Relaxed structures from a DFT study of B substituting for Si at the Σ3 (112)[1-10] symmetric tilt grain boundary in diamond-cubic Si

They can include metastable forms and reference structures, such as a clean host or a free molecule. Learned potentials proposed many of the starting structures, and made any amorphous part.

A periodic cell (BSi223, charge -1), relaxed in r2SCAN:
224
Lattice="11.549 9.4297 0 -3.8497 9.4297 0 0 0 31.8957" pbc="T T T"
Si -2.772 10.245 0.103
Si 0.863 10.24 0.104
Si 4.921 10.245 0.101
Si 8.557 10.238 0.107
Si 2.889 11.464 0.46
Si 10.588 11.46 0.46
Si -0.953 11.699 0.514
Si 6.741 11.699 0.511
Si 0.901 6.317 1.701
Si 4.88 6.316 1.689
Si -2.173 8.613 1.743
Si 5.507 8.612 1.742
Si 4.742 15.747 1.696
Si 8.733 15.748 1.69
Si 0.287 8.62 1.772
Si 7.958 8.613 1.763
Si -0.967 2.988 2.689
Si 2.897 3.176 2.714
Si 2.885 12.42 2.691
Si 6.736 12.604 2.71
Si -0.963 5.369 2.792
Si 2.894 5.575 2.759
Si 2.883 14.801 2.795
Si 6.739 15.005 2.75
Si 0.991 2.332 3.826
Si 4.836 11.757 3.834
Si 8.631 11.755 3.843
Si -2.812 9.406 3.883
Si 0.905 9.407 3.944
Si 4.885 9.398 3.888
Si 8.553 9.401 3.933
Si 0.941 11.77 3.864
Si 6.736 18.062 4.92
Si -0.971 6.211 5.011
Si 6.719 6.228 5.008
Si 2.91 6.275 5.002
Si 2.924 8.636 4.998
Si 6.732 15.704 4.994
Si -0.978 8.588 5.099
Si 6.694 8.597 5.152
Si 0.968 3.12 6.036
Si 4.811 12.546 6.046
Si 0.979 5.472 6.101
Si 8.627 12.511 6.068
Si 0.985 12.552 6.088
Si 4.81 14.899 6.1
Si 8.64 14.876 6.115
Si 4.812 5.5 6.175
Si -0.964 11.755 7.142
Si 10.59 11.765 7.131
Si 10.572 9.406 7.183
Si 2.919 11.705 7.155
Si 6.693 11.68 7.155
Si 3.115 9.327 7.315
Si -0.955 9.395 7.296
Si 6.499 9.305 7.401
Si 0.976 6.269 8.322
Si 4.805 6.522 8.336
Si 1.046 8.617 8.283
Si 8.605 8.619 8.275
Si 4.805 15.702 8.318
Si 8.652 15.68 8.335
Si -2.911 8.601 8.388
B 4.791 8.598 8.375
Si -0.952 3.13 9.336
Si 2.893 3.163 9.33
Si 2.895 12.598 9.32
Si 6.705 12.555 9.33
Si -0.951 5.497 9.438
Si 2.925 5.541 9.422
Si 6.695 5.547 9.41
Si 6.719 14.919 9.444
Si 0.972 11.745 10.347
Si 8.652 11.739 10.35
Si 0.974 2.292 10.397
Si 4.794 9.307 10.37
Si 4.792 11.671 10.372
Si 0.981 9.398 10.49
Si 8.667 9.394 10.486
Si -2.895 9.383 10.649
Si -0.932 6.3 11.681
Si 2.854 6.31 11.672
Si 6.766 6.312 11.661
Si -0.885 8.666 11.739
Si 2.865 8.674 11.7
Si 6.757 8.678 11.675
Si 6.7 15.729 11.682
Si 10.511 8.666 11.758
Si 0.964 12.632 12.475
Si 8.655 12.626 12.477
Si 0.961 3.009 12.587
Si 4.806 12.415 12.56
Si 0.966 5.372 12.719
Si 4.812 5.524 12.691
Si 4.801 14.784 12.701
Si 8.658 14.946 12.698
Si 2.969 2.433 13.703
Si 2.811 11.863 13.701
Si 6.803 11.863 13.699
Si 10.502 11.861 13.704
Si -0.254 9.573 13.893
Si 2.22 9.568 13.873
Si 7.394 9.568 13.864
Si 9.868 9.573 13.899
Si 4.811 5.437 15.043
Si 4.806 14.709 15.044
Si 8.656 14.865 15.048
Si 0.96 5.281 15.057
Si -1.012 4.035 15.458
Si 2.933 4.034 15.459
Si 2.838 13.463 15.456
Si 6.776 13.463 15.456
Si -0.855 8.618 16.009
Si 2.78 8.615 16.002
Si 6.834 8.619 15.999
Si 10.468 8.615 16.009
Si 0.961 7.161 16.427
Si 8.65 7.158 16.418
Si -2.891 7.401 16.371
Si 4.809 7.396 16.376
Si -1.034 3.112 17.61
Si 2.954 3.113 17.615
Si 2.187 10.243 17.649
Si 2.816 12.542 17.609
Si 6.802 12.543 17.612
Si -0.269 10.243 17.663
Si 7.426 10.242 17.657
Si 9.882 10.244 17.653
Si 0.959 6.253 18.626
Si 4.812 6.438 18.605
Si 4.805 15.683 18.621
Si 8.662 15.871 18.602
Si 0.958 3.852 18.672
Si 4.813 4.057 18.714
Si 4.807 13.282 18.672
Si 8.66 13.488 18.712
Si 6.707 16.525 19.747
Si -0.938 7.096 19.762
Si 2.86 7.095 19.751
Si 6.761 7.096 19.762
Si -0.88 9.453 19.823
Si 2.807 9.451 19.798
Si 6.819 9.453 19.819
Si 10.505 9.452 19.799
Si 0.953 0.794 20.846
Si 4.803 10.224 20.845
Si 0.958 3.153 20.918
Si 0.966 12.638 20.931
Si 4.807 12.582 20.917
Si 8.664 12.639 20.93
Si 0.977 10.267 21.021
Si 8.674 10.267 21.02
Si -0.954 3.961 22.046
Si 2.877 3.958 22.033
Si -0.959 6.317 21.982
Si 2.882 6.311 21.964
Si 6.741 6.317 21.982
Si 2.896 13.391 22.046
Si 6.726 13.388 22.032
Si 6.731 15.741 21.961
Si 0.971 7.105 23.082
Si 4.802 7.089 23.075
Si 8.671 7.106 23.081
Si -2.909 9.451 23.115
Si 4.791 9.451 23.114
Si 8.65 16.518 23.074
Si 0.982 9.467 23.226
Si 8.681 9.467 23.225
Si -0.986 10.25 24.243
Si 6.713 10.25 24.243
Si -0.958 3.184 24.278
Si 2.88 3.172 24.257
Si 2.909 10.262 24.341
Si 10.608 10.263 24.341
Si 2.892 12.614 24.278
Si 6.73 12.602 24.256
Si 0.976 6.308 25.288
Si 4.796 6.303 25.285
Si 4.826 15.738 25.287
Si 8.645 15.732 25.284
Si 0.971 3.941 25.404
Si 4.801 3.934 25.395
Si 4.821 13.371 25.404
Si 8.651 13.364 25.395
Si -0.966 7.117 26.315
Si 6.734 7.117 26.315
Si 2.888 7.157 26.365
Si 6.738 16.588 26.365
Si -0.979 9.46 26.455
Si 6.72 9.461 26.454
Si 2.896 9.491 26.609
Si 10.595 9.492 26.61
Si 0.994 3.133 27.647
Si 0.93 12.562 27.642
Si 4.844 12.563 27.647
Si 8.629 12.562 27.642
Si -2.816 10.197 27.736
Si 0.886 10.196 27.712
Si 4.883 10.198 27.735
Si 8.585 10.196 27.713
Si -0.963 6.233 28.446
Si 6.736 6.234 28.445
Si 2.888 6.423 28.552
Si 6.738 15.854 28.551
Si -0.963 3.914 28.67
Si 2.888 4.062 28.692
Si 2.886 13.344 28.669
Si 6.738 13.493 28.691
Si -2.808 6.996 29.676
Si 0.885 6.994 29.675
Si 4.891 6.996 29.674
Si 4.734 16.425 29.674
Si -2.191 9.286 29.887
Si 0.275 9.285 29.881
Si 5.506 9.286 29.886
Si 7.972 9.286 29.882
Si -0.96 3.992 31.023
Si 2.889 4.145 31.031
Si 2.888 13.422 31.021
Si 6.738 13.575 31.03
Si 0.918 5.397 31.437
Si 4.859 5.396 31.431
Si 4.767 14.827 31.434
Si 8.71 14.825 31.432

A periodic cell (BSi223, charge -1), relaxed in r2SCAN:
224
Lattice="11.549 9.4297 0 -3.8497 9.4297 0 0 0 31.8957" pbc="T T T"
Si -2.777 10.247 0.1
Si 0.858 10.243 0.097
Si 4.921 10.245 0.097
Si 8.557 10.243 0.095
Si 2.888 11.463 0.454
Si 10.587 11.464 0.457
Si -0.957 11.702 0.514
Si 6.74 11.7 0.509
Si 0.904 6.315 1.706
Si 4.881 6.316 1.693
Si -2.185 8.61 1.737
Si 0.271 8.613 1.748
Si 5.511 8.612 1.737
Si 7.965 8.613 1.743
Si 4.743 15.744 1.695
Si 8.723 15.745 1.701
Si -0.965 2.99 2.687
Si 2.895 3.179 2.716
Si 2.885 12.419 2.684
Si 6.736 12.605 2.709
Si -0.964 5.371 2.794
Si 2.901 5.58 2.78
Si 2.885 14.8 2.795
Si 6.728 15.004 2.771
Si 0.989 2.33 3.829
Si 0.941 11.761 3.848
Si 4.835 11.761 3.832
Si 8.633 11.758 3.84
Si -2.812 9.403 3.881
Si 0.886 9.404 3.906
Si 4.89 9.405 3.883
Si 8.575 9.401 3.902
Si 2.9 8.641 4.944
Si 6.741 18.054 4.922
Si -0.966 6.219 5.011
Si 6.732 6.209 5.014
Si 2.916 6.277 5.036
Si 6.713 15.698 5.025
Si -0.975 8.59 5.095
Si 6.72 8.583 5.101
Si 0.964 3.107 6.043
Si 4.803 12.554 6.04
Si 0.975 5.465 6.108
Si 0.978 12.542 6.065
Si 8.651 12.538 6.057
Si 8.647 14.895 6.116
Si 4.832 5.468 6.186
Si 4.793 14.904 6.168
Si 10.585 11.746 7.141
Si -0.963 11.753 7.148
Si 6.717 11.751 7.147
Si 2.933 9.418 7.216
Si 10.58 9.376 7.194
Si 2.907 11.801 7.204
Si -0.979 9.392 7.295
Si 6.714 9.391 7.303
Si 1.003 6.257 8.326
Si 8.654 8.536 8.309
Si 0.995 8.607 8.3
Si 8.626 15.671 8.344
Si 4.813 8.532 8.411
Si -2.913 8.59 8.394
Si 4.6 15.601 8.438
Si 5.026 6.165 8.46
Si -0.95 3.127 9.34
Si 6.709 12.56 9.348
Si 2.903 12.825 9.345
Si 2.884 3.131 9.351
Si -0.95 5.497 9.439
Si 2.952 5.496 9.44
B 2.897 14.919 9.428
Si 6.656 14.924 9.437
Si 1.017 11.791 10.329
Si 0.964 2.273 10.405
Si 4.758 11.745 10.375
Si 8.657 11.738 10.354
Si 1.001 9.438 10.492
Si 8.667 9.396 10.49
Si 4.799 9.4 10.634
Si -2.9 9.371 10.655
Si 6.763 6.205 11.409
Si -0.926 6.309 11.679
Si 2.868 6.291 11.682
Si 6.8 8.597 11.697
Si -0.874 8.68 11.736
Si 6.692 15.716 11.681
Si 2.827 8.66 11.763
Si 10.509 8.652 11.763
Si 0.956 12.631 12.472
Si 8.66 12.625 12.48
Si 0.956 3.007 12.59
Si 4.86 5.524 12.642
Si 4.812 12.439 12.57
Si 0.966 5.37 12.718
Si 4.76 14.803 12.663
Si 8.659 14.948 12.694
Si 2.963 2.438 13.703
Si 6.807 11.843 13.688
Si 2.809 11.867 13.697
Si 10.503 11.857 13.709
Si 7.415 9.537 13.868
Si -0.271 9.581 13.904
Si 2.194 9.579 13.907
Si 9.882 9.567 13.905
Si 4.83 5.452 15.006
Si 4.793 14.722 15.013
Si 8.655 14.862 15.044
Si 0.96 5.285 15.055
Si 2.945 4.053 15.445
Si 6.766 13.463 15.436
Si -1.012 4.036 15.458
Si 2.838 13.469 15.45
Si -0.862 8.618 16.015
Si 2.778 8.616 16.015
Si 6.84 8.618 16.007
Si 10.47 8.611 16.015
Si 0.957 7.163 16.428
Si 8.651 7.152 16.417
Si -2.893 7.395 16.374
Si 4.813 7.396 16.366
Si -1.033 3.113 17.61
Si 2.958 3.124 17.602
Si 2.816 12.547 17.604
Si 6.797 12.55 17.6
Si 2.186 10.249 17.654
Si 7.426 10.249 17.656
Si 9.882 10.246 17.653
Si -0.271 10.251 17.661
Si 0.957 6.255 18.626
Si 4.812 6.441 18.598
Si 4.806 15.682 18.62
Si 8.661 15.87 18.604
Si 0.961 3.855 18.667
Si 4.813 4.061 18.711
Si 4.807 13.284 18.669
Si 8.658 13.489 18.707
Si 2.86 7.098 19.747
Si 6.706 16.526 19.747
Si -0.939 7.1 19.762
Si 6.761 7.099 19.758
Si -0.881 9.458 19.82
Si 2.806 9.454 19.799
Si 6.818 9.457 19.817
Si 10.504 9.453 19.799
Si 0.951 0.797 20.844
Si 4.802 10.226 20.844
Si 0.958 3.155 20.913
Si 0.965 12.641 20.928
Si 4.807 12.584 20.914
Si 8.662 12.641 20.926
Si 0.975 10.27 21.021
Si 8.673 10.269 21.019
Si -0.955 3.964 22.04
Si 2.876 3.96 22.03
Si -0.96 6.321 21.981
Si 2.881 6.314 21.961
Si 6.739 6.321 21.978
Si 2.895 13.394 22.043
Si 6.725 13.39 22.03
Si 6.73 15.743 21.961
Si 0.971 7.108 23.08
Si 4.801 7.091 23.073
Si 8.669 7.108 23.08
Si -2.91 9.454 23.113
Si 4.79 9.453 23.113
Si 8.65 16.521 23.073
Si 0.98 9.469 23.225
Si 8.679 9.469 23.224
Si -0.988 10.252 24.241
Si 6.712 10.253 24.24
Si -0.959 3.187 24.273
Si 2.878 3.174 24.255
Si 2.908 10.265 24.339
Si 10.607 10.265 24.338
Si 2.891 12.616 24.275
Si 6.729 12.604 24.255
Si 0.975 6.31 25.287
Si 4.794 6.305 25.283
Si 4.825 15.74 25.286
Si 8.644 15.735 25.284
Si 0.969 3.944 25.402
Si 4.8 3.936 25.392
Si 4.82 13.373 25.402
Si 8.65 13.366 25.392
Si -0.967 7.119 26.316
Si 6.732 7.12 26.314
Si 2.887 7.16 26.364
Si 6.737 16.59 26.364
Si -0.981 9.463 26.453
Si 6.718 9.463 26.451
Si 2.895 9.493 26.607
Si 10.594 9.494 26.606
Si 0.992 3.136 27.646
Si 0.928 12.564 27.639
Si 4.843 12.565 27.645
Si 8.629 12.565 27.639
Si -2.819 10.2 27.733
Si 0.884 10.198 27.708
Si 4.881 10.2 27.732
Si 8.583 10.199 27.707
Si -0.964 6.236 28.448
Si 6.735 6.236 28.444
Si 2.886 6.425 28.551
Si 6.737 15.855 28.551
Si -0.965 3.917 28.67
Si 2.887 4.065 28.69
Si 2.885 13.346 28.666
Si 6.737 13.495 28.689
Si -2.811 6.998 29.679
Si 0.884 6.997 29.677
Si 4.889 6.997 29.675
Si 4.733 16.426 29.672
Si -2.194 9.288 29.884
Si 0.272 9.288 29.876
Si 5.505 9.287 29.882
Si 7.971 9.288 29.873
Si -0.962 3.997 31.024
Si 2.888 4.146 31.029
Si 2.886 13.424 31.019
Si 6.737 13.576 31.028
Si 0.92 5.398 31.44
Si 4.857 5.397 31.433
Si 4.766 14.826 31.432
Si 8.705 14.827 31.438

A periodic cell (BSi223, charge -1), relaxed in r2SCAN:
224
Lattice="11.549 9.4297 0 -3.8497 9.4297 0 0 0 31.8957" pbc="T T T"
Si -2.783 10.243 0.106
Si 0.854 10.242 0.101
Si 4.921 10.242 0.113
Si 8.555 10.241 0.1
Si 2.887 11.461 0.464
Si 10.583 11.464 0.459
Si -0.963 11.699 0.512
Si 6.739 11.7 0.515
Si 0.89 6.318 1.695
Si 4.881 6.321 1.699
Si 4.744 15.745 1.693
Si 8.724 15.746 1.692
Si -2.205 8.615 1.758
Si 0.255 8.615 1.752
Si 5.519 8.618 1.765
Si 7.971 8.614 1.753
Si -0.97 2.988 2.689
Si 2.886 3.175 2.712
Si 2.89 12.42 2.693
Si 6.741 12.607 2.714
Si -0.968 5.37 2.791
Si 2.886 5.576 2.753
Si 2.888 14.801 2.797
Si 6.735 15.006 2.757
Si 0.984 2.326 3.832
Si 0.937 11.762 3.84
Si 8.634 11.756 3.85
Si -2.837 9.401 3.914
Si 0.882 9.406 3.906
Si 4.916 9.412 3.926
Si 8.581 9.397 3.911
Si 4.842 11.774 3.851
Si 2.901 8.631 4.925
Si -0.973 6.22 5.008
Si 6.753 6.221 5.012
Si 2.887 6.269 4.999
Si 10.566 8.639 4.994
Si 6.728 15.712 4.997
Si -0.979 8.592 5.098
Si 6.753 8.594 5.157
Si 0.939 3.087 6.05
Si 0.961 5.45 6.103
Si 4.812 5.471 6.113
Si 0.961 12.546 6.054
Si 8.655 12.543 6.066
Si 4.846 12.56 6.07
Si 8.643 14.898 6.116
Si 4.831 14.934 6.161
Si -0.975 11.75 7.139
Si 2.908 11.773 7.133
Si 2.941 9.412 7.186
Si 6.752 11.687 7.158
Si 10.565 11.701 7.152
Si 10.383 9.324 7.315
Si -1.008 9.393 7.298
Si 6.944 9.309 7.403
Si 0.967 6.263 8.315
Si 4.818 6.261 8.34
Si 0.989 8.615 8.292
B 8.68 8.612 8.302
Si 8.648 15.691 8.341
Si 4.822 15.965 8.312
Si -2.973 8.607 8.383
Si 4.867 8.61 8.375
Si -0.961 3.13 9.331
Si 2.872 3.129 9.339
Si 2.926 12.6 9.325
Si 6.72 12.589 9.32
Si -0.957 5.497 9.438
Si 2.883 5.495 9.448
Si 6.798 5.55 9.409
Si 6.68 14.967 9.416
Si 8.674 9.325 10.249
Si 8.65 11.7 10.322
Si 0.982 11.765 10.347
Si 0.954 2.271 10.399
Si 4.82 11.707 10.392
Si 0.986 9.416 10.497
Si -2.907 9.366 10.645
Si 4.818 9.371 10.638
Si -0.93 6.303 11.678
Si 2.856 6.304 11.687
Si 6.769 6.313 11.664
Si -0.889 8.671 11.741
Si 6.86 8.676 11.671
Si 10.466 8.673 11.693
Si 6.706 15.738 11.666
Si 2.829 8.669 11.765
Si 0.965 12.635 12.481
Si 8.661 12.602 12.452
Si 0.961 3.009 12.582
Si 4.812 12.444 12.576
Si 0.962 5.369 12.721
Si 4.82 5.526 12.697
Si 4.811 14.805 12.709
Si 8.657 14.931 12.679
Si 2.965 2.438 13.703
Si 2.813 11.867 13.704
Si 6.813 11.862 13.694
Si 10.506 11.86 13.696
Si -0.27 9.578 13.902
Si 2.194 9.579 13.91
Si 7.431 9.573 13.858
Si 9.885 9.572 13.866
Si 4.811 5.438 15.048
Si 4.812 14.712 15.048
Si 8.66 14.859 15.033
Si 0.959 5.281 15.058
Si -1.012 4.03 15.452
Si 2.933 4.036 15.461
Si 2.841 13.468 15.458
Si 6.782 13.46 15.452
Si -0.861 8.617 16.014
Si 2.777 8.614 16.018
Si 6.842 8.617 15.986
Si 10.474 8.612 15.987
Si 0.957 7.16 16.429
Si 8.657 7.161 16.417
Si -2.892 7.393 16.364
Si 4.813 7.399 16.374
Si -1.034 3.109 17.605
Si 2.954 3.113 17.615
Si 7.429 10.24 17.648
Si 9.886 10.24 17.639
Si 2.817 12.542 17.61
Si 6.803 12.54 17.608
Si -0.271 10.243 17.666
Si 2.184 10.245 17.658
Si 0.957 6.251 18.628
Si 4.814 6.44 18.604
Si 4.807 15.684 18.619
Si 8.661 15.866 18.598
Si 0.957 3.85 18.672
Si 4.812 4.057 18.714
Si 4.81 13.282 18.669
Si 8.662 13.484 18.709
Si 6.709 16.523 19.745
Si -0.94 7.095 19.761
Si 2.859 7.094 19.75
Si 6.763 7.096 19.761
Si 10.506 9.45 19.79
Si -0.881 9.452 19.824
Si 2.806 9.451 19.802
Si 6.819 9.452 19.812
Si 0.95 0.792 20.844
Si 4.804 10.223 20.843
Si 0.956 3.151 20.916
Si 0.965 12.637 20.931
Si 4.807 12.582 20.915
Si 8.664 12.637 20.927
Si 0.975 10.266 21.024
Si 8.675 10.265 21.014
Si -0.956 3.96 22.045
Si 2.875 3.956 22.032
Si -0.961 6.316 21.981
Si 2.881 6.31 21.963
Si 6.74 6.317 21.98
Si 2.896 13.39 22.045
Si 6.726 13.386 22.03
Si 6.731 15.74 21.959
Si 0.97 7.104 23.081
Si 4.801 7.088 23.073
Si 8.67 7.105 23.08
Si -2.911 9.45 23.113
Si 4.79 9.45 23.113
Si 8.649 16.517 23.073
Si 0.98 9.466 23.228
Si 8.679 9.466 23.221
Si -0.989 10.249 24.243
Si 6.712 10.249 24.242
Si -0.959 3.183 24.277
Si 2.878 3.171 24.257
Si 2.908 10.262 24.341
Si 10.605 10.261 24.34
Si 2.891 12.613 24.277
Si 6.728 12.601 24.255
Si 0.974 6.307 25.288
Si 4.793 6.302 25.284
Si 4.824 15.737 25.287
Si 8.643 15.731 25.284
Si 0.969 3.94 25.405
Si 4.799 3.933 25.394
Si 4.819 13.37 25.405
Si 8.649 13.363 25.394
Si -0.969 7.116 26.315
Si 6.731 7.116 26.315
Si 2.886 7.157 26.365
Si 6.735 16.587 26.364
Si -0.983 9.46 26.455
Si 6.717 9.46 26.454
Si 2.894 9.491 26.61
Si 10.592 9.491 26.608
Si 0.992 3.133 27.649
Si 0.927 12.562 27.641
Si 4.841 12.562 27.648
Si 8.626 12.561 27.64
Si -2.82 10.197 27.737
Si 0.882 10.195 27.711
Si 4.88 10.196 27.739
Si 8.581 10.195 27.711
Si -0.966 6.233 28.445
Si 6.733 6.233 28.446
Si 2.886 6.423 28.552
Si 6.735 15.852 28.551
Si -0.967 3.914 28.669
Si 2.886 4.063 28.692
Si 2.883 13.343 28.671
Si 6.735 13.492 28.691
Si -2.812 6.995 29.676
Si 0.882 6.995 29.673
Si 4.888 6.995 29.678
Si 4.731 16.424 29.674
Si -2.197 9.285 29.89
Si 0.269 9.286 29.878
Si 5.504 9.285 29.893
Si 7.969 9.286 29.879
Si -0.965 3.993 31.021
Si 2.887 4.147 31.033
Si 2.885 13.421 31.024
Si 6.735 13.573 31.03
Si 0.914 5.397 31.434
Si 4.857 5.398 31.438
Si 4.765 14.824 31.433
Si 8.705 14.825 31.433

A periodic cell (BSi223, charge -1), relaxed in r2SCAN:
224
Lattice="11.549 9.4297 0 -3.8497 9.4297 0 0 0 31.8957" pbc="T T T"
Si -2.781 10.245 0.098
Si 0.861 10.246 0.1
Si 4.92 10.243 0.129
Si 8.553 10.236 0.123
Si 2.889 11.471 0.473
Si 10.583 11.46 0.46
Si -0.96 11.698 0.508
Si 6.74 11.7 0.522
Si 0.892 6.315 1.694
Si 4.882 6.322 1.701
Si -2.19 8.609 1.734
Si 0.264 8.612 1.742
Si 4.743 15.748 1.705
Si 8.724 15.744 1.69
Si 5.517 8.614 1.778
Si 7.962 8.612 1.786
Si -0.971 2.985 2.687
Si 2.888 3.177 2.704
Si 2.887 12.436 2.704
Si 6.738 12.601 2.721
Si -0.968 5.365 2.788
Si 2.888 5.576 2.751
Si 2.885 14.827 2.823
Si 6.736 15 2.757
Si 0.987 2.328 3.82
Si 8.635 11.749 3.85
Si 0.932 11.758 3.836
Si 4.835 11.753 3.841
Si -2.822 9.401 3.877
Si 0.879 9.398 3.899
Si 4.934 9.398 3.941
Si 8.534 9.396 3.959
Si 2.903 8.64 4.916
Si 6.729 18.064 4.923
Si -0.985 6.199 5.009
Si 2.895 6.281 4.992
Si 6.745 6.276 5.041
Si 6.729 15.703 4.999
Si -0.986 8.578 5.087
Si 6.725 8.676 5.325
Si 0.959 3.114 6.03
Si 0.962 12.544 6.048
Si 0.971 5.467 6.09
Si 4.814 5.468 6.11
Si 4.865 12.499 6.063
Si 8.602 12.486 6.08
Si 4.823 14.864 6.111
Si 8.627 14.854 6.115
Si 6.721 11.479 7.146
Si -0.972 11.752 7.133
Si 2.904 11.757 7.119
Si 10.582 11.757 7.121
Si 2.969 9.4 7.181
Si 10.528 9.398 7.188
Si -0.988 9.39 7.285
B 6.719 9.39 7.267
Si 5.014 8.682 8.244
Si 8.454 8.693 8.166
Si 0.969 6.264 8.308
Si 4.833 6.315 8.311
Si 1.01 8.612 8.279
Si 8.644 15.676 8.327
Si 4.793 15.755 8.29
Si -2.945 8.596 8.378
Si -0.958 3.126 9.326
Si 2.881 3.146 9.327
Si 6.71 12.525 9.272
Si 2.909 12.559 9.323
Si -0.958 5.494 9.432
Si 2.902 5.522 9.429
Si 2.898 14.927 9.42
Si 6.698 14.912 9.408
Si 0.969 11.746 10.347
Si 8.643 11.746 10.345
Si 0.962 2.283 10.392
Si 8.642 9.397 10.423
Si 4.819 11.7 10.395
Si 0.979 9.401 10.487
Si -2.904 9.375 10.637
Si 4.831 9.363 10.566
Si -0.933 6.3 11.674
Si 2.858 6.305 11.675
Si 6.769 6.307 11.664
Si -0.891 8.665 11.734
Si 2.843 8.668 11.727
Si 6.807 8.675 11.726
Si 10.487 8.66 11.715
Si 6.699 15.719 11.656
Si 0.965 12.63 12.477
Si 8.658 12.628 12.473
Si 0.962 3.009 12.58
Si 4.812 12.439 12.577
Si 0.964 5.371 12.715
Si 4.816 5.521 12.694
Si 4.808 14.799 12.712
Si 8.655 14.949 12.691
Si 2.967 2.435 13.702
Si 2.813 11.866 13.703
Si 6.812 11.868 13.704
Si 10.506 11.861 13.697
Si -0.262 9.574 13.894
Si 2.208 9.573 13.889
Si 7.421 9.576 13.892
Si 9.882 9.57 13.883
Si 4.812 5.438 15.046
Si 8.66 14.868 15.043
Si 0.961 5.283 15.054
Si 4.811 14.716 15.052
Si -1.011 4.034 15.454
Si 2.934 4.036 15.459
Si 2.841 13.467 15.458
Si 6.781 13.468 15.46
Si -0.855 8.619 16.012
Si 2.78 8.616 16.01
Si 6.841 8.621 16.012
Si 10.475 8.617 16.003
Si 0.961 7.161 16.427
Si 8.657 7.163 16.427
Si -2.889 7.4 16.373
Si 4.813 7.398 16.378
Si -1.032 3.115 17.609
Si 2.955 3.115 17.616
Si 2.819 12.545 17.611
Si 6.804 12.546 17.616
Si -0.267 10.245 17.666
Si 2.189 10.247 17.654
Si 7.43 10.246 17.665
Si 9.886 10.246 17.651
Si 0.96 6.255 18.628
Si 4.815 6.441 18.608
Si 4.809 15.685 18.627
Si 8.664 15.872 18.605
Si 0.96 3.854 18.674
Si 4.814 4.059 18.715
Si 4.81 13.285 18.675
Si 8.664 13.49 18.715
Si -0.936 7.098 19.765
Si 2.861 7.097 19.753
Si 6.763 7.099 19.766
Si -0.878 9.455 19.825
Si 2.809 9.454 19.802
Si 6.821 9.456 19.825
Si 10.508 9.454 19.799
Si 6.71 16.527 19.752
Si 0.954 0.796 20.848
Si 0.959 3.155 20.919
Si 4.804 10.226 20.85
Si 0.967 12.64 20.933
Si 4.809 12.585 20.92
Si 8.666 12.64 20.933
Si 0.978 10.269 21.025
Si 8.677 10.269 21.025
Si -0.953 3.963 22.049
Si 2.878 3.96 22.035
Si -0.958 6.319 21.985
Si 2.883 6.313 21.966
Si 6.742 6.319 21.986
Si 2.897 13.393 22.049
Si 6.728 13.389 22.036
Si 6.732 15.743 21.966
Si 0.973 7.107 23.085
Si 4.803 7.091 23.078
Si 8.672 7.107 23.086
Si -2.909 9.453 23.118
Si 4.792 9.453 23.12
Si 8.651 16.52 23.078
Si 0.983 9.469 23.229
Si 8.681 9.469 23.23
Si -0.986 10.252 24.244
Si -0.957 3.186 24.281
Si 2.881 3.174 24.259
Si 2.91 10.264 24.346
Si 6.713 10.252 24.251
Si 10.608 10.264 24.346
Si 2.893 12.615 24.281
Si 6.729 12.603 24.261
Si 0.977 6.309 25.291
Si 4.796 6.305 25.289
Si 4.825 15.739 25.293
Si 8.644 15.734 25.288
Si 0.972 3.943 25.407
Si 4.802 3.936 25.398
Si 4.821 13.372 25.41
Si 8.65 13.364 25.399
Si -0.966 7.119 26.317
Si 6.733 7.119 26.322
Si 2.888 7.16 26.369
Si 6.737 16.589 26.369
Si -0.98 9.462 26.455
Si 6.719 9.462 26.465
Si 2.898 9.493 26.614
Si 10.593 9.493 26.615
Si 0.93 12.564 27.644
Si 8.627 12.562 27.645
Si 0.994 3.135 27.65
Si -2.816 10.199 27.737
Si 0.885 10.198 27.712
Si 4.881 10.198 27.749
Si 8.583 10.196 27.724
Si 4.842 12.564 27.653
Si -0.964 6.234 28.447
Si 6.735 6.236 28.452
Si 2.889 6.425 28.556
Si 6.735 15.854 28.556
Si -0.965 3.915 28.67
Si 2.889 4.065 28.693
Si 2.885 13.346 28.675
Si 6.736 13.494 28.696
Si -2.81 6.995 29.677
Si 0.884 6.995 29.676
Si 4.89 6.998 29.683
Si 4.733 16.425 29.682
Si -2.193 9.286 29.886
Si 0.274 9.288 29.879
Si 5.503 9.287 29.906
Si 7.969 9.286 29.895
Si -0.965 3.99 31.022
Si 2.889 4.147 31.032
Si 2.888 13.425 31.028
Si 6.734 13.572 31.036
Si 0.915 5.394 31.433
Si 4.859 5.399 31.442
Si 4.765 14.828 31.443
Si 8.706 14.822 31.433
